Simulation summary

Formula; Space group; Theory; Result
orthorhombic CaSn4Se5; #71; r²SCAN+rVV10; "electron density of states mass 0.36 m_e; effective density of conduction states at 300 K 5.4e+18 per cm³; distance to the next conduction band 0.33 eV; hole mass 0.11 m_e; hole density of states mass 0.18 m_e; effective density of valence states at 300 K 2e+18 per cm³"
Ba2NdCu2NbO8; P4/mmm; r²SCAN shifted to the HSE06 gap; "refractive index at 589 nm (across c) 2.67; refractive index at 589 nm (along c) 2.20"